Relaxed structures from a DFT study of a free-standing (101) film of 3 cation layers cut from tetragonal (P42/nmc) HfO2; indexed on a 3.6 × 3.6 × 5.2 Å cell, with 4 H2O taken up on each face per 45 Å² cell

They can include metastable forms, forms that only their symmetry keeps from distorting, and reference structures, such as a clean host or a free molecule. Many lattices were held, and may come from another functional. Learned potentials proposed many of the starting structures, and made any amorphous part.

A film (16 H, 12 Hf and 32 O atoms), relaxed in r2SCAN+rVV10:
60
Lattice="7.1306 0 0 3.5653 6.2695 0 0 0 27.4" pbc="T T F"
H 0.669 0.295 6.999
O 0.342 0.293 7.901
H 1.102 0.649 8.489
H 3.485 5.141 8.562
H 6.213 1.478 8.804
O 3.094 4.35 9.037
H 9.265 4.482 9.01
H 2.683 1.894 9.122
O 2.138 1.171 9.459
O 5.678 1.905 9.488
H 3.482 0.067 9.719
H 5.54 3.408 9.908
O 7.762 5.895 10.233
O 5.427 4.191 10.536
O 8.756 3.503 10.931
O 0.137 0.098 10.98
Hf 5.378 1.098 11.317
Hf 3.45 4.344 11.306
Hf 1.618 1.477 11.471
O 3.677 2.176 11.504
Hf 7.147 4.481 11.7
O 6.849 2.39 12.13
O 8.913 5.561 12.433
O 5.94 6.052 12.461
O 4.057 4.13 13.261
O 1.787 2.105 13.614
O 5.137 1.556 13.819
O 7.191 4.351 13.836
Hf 5.302 5.484 14.314
O 7.14 0.22 14.449
Hf 6.978 2.337 14.353
Hf 3.504 2.577 14.54
Hf 8.725 5.789 14.463
O 3.323 0.371 15.094
O 5.339 3.635 15.377
O 9.386 4.098 15.425
O 7.602 2.116 16.33
O 5.353 0.257 16.63
O 3.59 2.395 16.736
O 5.08 5.904 16.728
Hf 3.378 0.402 17.244
Hf 8.828 3.526 17.305
Hf 5.098 3.865 17.365
O 7.115 4.579 17.353
Hf 7.024 0.527 17.671
O 3.314 4.656 17.939
O 1.776 1.63 18.421
O 5.882 2.259 18.52
O 3.926 0.192 19.275
H 6.222 2.644 19.336
H 2.008 1.629 19.355
H 8.094 4.988 19.52
H 4.63 0.748 19.628
O 8.525 4.078 19.602
O 5.403 4.732 19.555
H 6.189 5.285 19.727
O 6.996 0.125 19.761
H 9.426 4.344 19.849
H 4.616 5.327 19.777
H 7.106 0.832 20.401
